Compound  Symmetry  System  Functional  Remark  Result
spinel Ga₂ZnO₄  Fd-3m  Nb_Zn, sublattice concentration 1/4  WC  doubtful: the moment doesn't fit the electron count, so bands are partly filled on this k-mesh  cell spin magnetic moment 2.105 μB; maximum site-projected spin moment 1.415 μB
Au6CuIn2  P42/mnm  -  PET-OMat-S (machine-learned potential)  -  mean atomic volume 18.1 Å3/atom
In₇As₅Sb₂  Cm  neutral Fᵢ, 42-atom supercell  DFT-r2SCAN  -  calculated HOMO-LUMO gap 0.000 eV
Hf5AlPb2  -  (101) film, about 7 Å thick, with Sn for the outermost Pb  DFT-HSE06  -  calculated band gap Eg 0.00 eV
HfBaAs₂O₈  P-3  -  DFT-PBEsol  -  elastic stiffness constant C13 28.41 GPa; elastic stiffness constant C33 72.85 GPa; elastic stiffness constant C44 36.44 GPa; ν (Hill average) 0.169
Ca2NiCu  R3m  (11-20) surface, 8.1 Å film  DFT-PBEsol  -  workfunction 3.12 eV
LaSb₅O₁₂  R-3m  Sm_La, sublattice concentration 1/4  DFT-HSE06  -  calculated HOMO-LUMO gap 2.999 eV; cell spin magnetic moment 5 μB; maximum site-projected spin moment 4.988 μB
strontium gold arsenide (SrAuAs)  I4₁md  (110) surface, film thickness 4.6 Å  HSE03  -  valence band maximum below the vacuum level 3.69 eV
TiAl3  I4/mmm  Re substituting for Ti (site 1 of 2), 25% Re  DFT-r2SCAN  -  lattice parameter along the a axis 3.861 Å; c-axis length 32.86 Å; mean dopant-site bond length (CN = 12) 2.729 Å; relative variation of the volume per atom -1.707 %
strontium tin telluride (SrSn₅Te₆)  C2/m  (010) surface, film thickness 20.2 Å  DFT-PBEsol  -  calculated Eg^dir 0.283 eV
europium mercury tin sulfide (EuHgSnS₄)  Ama2  neutral Sn_Hg, 28-atom supercell  DFT-PBEsol  -  average outward breathing displacement of the defect's nearest neighbours 0.105 Å; maximum host-atom displacement Δr_max 0.249 Å
iridium palladium nickel silicide (IrPdNi₂Si₂)  P4mm  -  DFT-PBEsol  -  bulk modulus B0 239 GPa
intermetallic ZrPd₂Cu(100) slab  I4/mmm  film thickness 5.9 Å  DFT-HSE06  doubtful: it includes the strain energy of another functional's geometry  surface energy σ 1.99 J m⁻²
iridium antimonide (IrSb₂)  P2₁/c  (010) surface, film thickness 13.1 Å  DFT-HSE06  -  valence band maximum below the vacuum level 4.91 eV
intermetallic Pd₅Ni₇  -  film with its surfaces parallel to the (100) planes, film thickness ca. 12 Å, Miller–Bravais indices {10-12} in the hexagonal parent, Ge substitution at the outermost Pd positions  DFT-r2SCAN  -  workfunction 4.68 eV
NaAlPb2O6  R3  -  DFT (LDA)  -  enthalpy of formation -1.84 eV per atom
scandium rhodium silicide (ScRh₂Si₂)  I4/mmm  (100) surface, film thickness 7.9 Å  DFT-PBEsol  -  surface energy σ 2.16 J m⁻²
francium yttrium oxide (FrYO₂)  P6₃/mmc  (11-20) surface, film thickness 8.9 Å  DFT-PBEsol  -  valence band maximum below the vacuum level 2.74 eV
barium palladium boride (BaPd₄B)  Pnma  -  DFT (LDA)  doubtful: it includes the strain energy of another functional's geometry  enthalpy of formation -0.50 eV per atom
Ag₄LiNaK₂I₈  P222  -  PET-OMAD-S+D3(BJ) (machine-learned potential)  -  mean atomic volume 31.5 Å3/atom
intermetallic YAu(100) slab  Cmcm  film thickness 5.5 Å  TM  -  density of states within about 0.2 eV of the Fermi energy 0.683 states/eV per atom
Mg2AgGaSe4  I-42m  -  mBEEF  doubtful: it includes the strain energy of another functional's geometry  enthalpy of formation -0.95 eV per atom
cesium cadmium nickel fluoride (Cs₂CdNiF₆)  Fm-3m  neutral Fᵢ, 30-atom cell, chemical potentials of the pure elements  DFT-r2SCAN  not the ground state  E_f 0.90 eV
intermetallic YScSn  P4/nmm  -  SevenNet-0 (machine-learned potential)  -  mean atomic volume 27.0 Å3/atom
calcium indium aluminum fluoride (CaInAlF₆)  P312  neutral Cuᵢ, 27-atom supercell  DD-PBE0  doubtful  calculated largest Eg near the Fermi energy 2.855 eV
zirconium rhodium arsenide (ZrRhAs)  Pnma  -  PET-OMAD-S (machine-learned potential)  -  enthalpy of formation -1.13 eV per atom
SnB2O3F2  P31m  Li substituting for Sn, 1 in 8  rVV10  -  ΔE_sub 0.39 eV
Ge₇S₂SeTe₄  Cm  neutral Va_S (site 1 of 2), 42-atom cell, chemical potentials of the pure elements  rev-vdW-DF2  doubtful: it includes the strain energy of another functional's geometry  E_f 2.19 eV
IrBiP  P21/c  -  DFT-PBEsol  -  mean atomic volume 19.6 Å3/atom
Sb₅Se₈  F-43m  -  DFT-r2SCAN  -  density of states within about 0.4 eV of the Fermi energy 0.211 states/eV per atom
hafnium titanium molybdenum nitride (HfTi₂MoN₄)  P-3m1  (11-20) surface, film thickness 5.9 Å  DFT-r2SCAN  doubtful: the cells may differ in a second way, such as a distortion that only some of them made, so their differences needn't come from the stated change  workfunction 3.20 eV
yttrium ruthenium nickel phosphide (Y₂RuNi₃P₄)  P-4m2  neutral Va_P (site 1 of 3), 30-atom cell, chemical potentials of the pure elements  optB86b-vdW  doubtful: it includes the strain energy of another functional's geometry  E_f 0.93 eV